DFT results

## cubic In₂O₃, In-site Hg, charge 0, spin 1/2, on the In site with 6 O at a mean 2.19 Å, about C2 symmetry, nucleus: In with 6 O at 2.11 to 2.22 Å, 4.17 Å from the atom with the most spin, mean of 2 alike
DD-PBE0 on HSE06 geometries results
¹¹⁵In nuclear quadrupole coupling constant: 158 MHz
spin density integrated over the atom's Voronoi cell: -0.001 electrons